Q: What does PBEsol on rescaled r2SCAN geometries (VASP) give for Tl_Ga at the (111) CTB in cubic gallium(III) arsenide (GaAs) [F-43m] (twinned by rotation, not reflection, net charge 0) (remark: not checked against measurements)?
A: The ΔE_seg (site adjacent to the fault plane, nearest position, negative = segregation favored) is -0.029 eV.

Q: What does r2SCAN on r2SCAN+rVV10 geometries give for a surface Ru atom (bonded to H and 9 Ru, and to Si of the adsorbate; 0.1 Å above the adsorbate-free surface's top heavy atom) beside reacted SiH2 (split into SiH (on Ru) and H (on Ru)) on clean Ru(0001) (at a coverage of 0.99/nm²) (remark: other products may be lower)?
A: The initial-state Bader charge of Ru (no core hole) is -0.17 e and the Bader charge on Ru in the core-hole state, including the charge of the hole is -0.45 e.

Task: estimate the r2SCAN-D4//ωB97X-D3(BJ) result for electron-impact cracking of SbCl2Br gas to SbCl2⁺ + Br + 2e⁻ (remark: not checked against measurements).
Answer: thermochemical threshold at 0 K 11.19 eV

Task: estimate the B2GP-PLYP-D3(BJ)//ωB97X-D3(BJ) result for the gas-phase ion-pair formation e⁻ + NiCl2(py) → NiCl2⁻ + pyridine⁺ + e⁻ (py: pyridine) (remark: not checked against measurements).
Answer: thermochemical threshold at 0 K 7.19 eV

Q: What does r2SCAN+rVV10 give for the ligand transfer F* + AlCl(CH3)2 → CH3* + AlFCl(CH3), which hands CH3 to a top Li atom (originally bonded to 5 F) on LiF(100) (1.18 nm² cell)?
A: The ΔE_ZPE for the barrier measured from the adsorbed state is 0.00 eV, the zero-point correction to the apparent activation barrier, measured from the separated reactants is 0.05 eV, the zero-point energy correction to the pre-reaction adsorption energy is 0.04 eV and the zero-point contribution to the reaction energy with reactants and products both at infinite separation is -0.02 eV.

Task: estimate the harmonic transition-state theory on r2SCAN+rVV10//rev-vdW-DF2 result for the surface reaction Si3H8_ad → SiH3SiHSiH3_ad + H_ad on Si-terminated MoSi2(112) (tetragonal phase) in the presence of 12.1 coadsorbed O per nm² (surface cell area 1.24 nm²) (remark: the same calculation in rev-vdW-DF2 missed its lab check on clean surfaces' barriers; the layer has a lower arrangement that the search missed; the surface itself rearranges; may include a further rebuilding of the surface).
Answer: decadic logarithm of the reactive sticking coefficient at 300 °C in the absence of blocking by the layer -8.4

Task: estimate the HSE06 ΔSCF on r2SCAN geometries result for an O atom (neighbours In at 2.01 Å (which has 5 O), In at 2.12 Å (4 O), In at 2.15 Å (6 O); 3.02 Å from the defect) at an O vacancy (charge 0; the missing O was bonded to 3 In and 1 Ga; nearest metals In at 1.8 Å, Ga at 1.9 Å, In at 2.6 Å, In at 3.4 Å and In at 3.6 Å) in amorphous In-Ga-Zn oxide (In:Ga:Zn = 2:1:1) (remark: not checked against measurements; a learned potential made the glass).
Answer: O 1s binding energy relative to the average for oxygen in the defect-free film -0.65 eV

Task: estimate the DFT-LDA result for R-stacked bilayer MoSe2 sliding from the AbA BcB to the AbA CaC configuration (out-of-plane pressure of 8 GPa, stacking labeled bottom to top, anions in uppercase) (remark: not checked against measurements).
Answer: monolayer 2D elastic constant C11 124.4 N/m and monolayer 2D elastic constant C12 26.0 N/m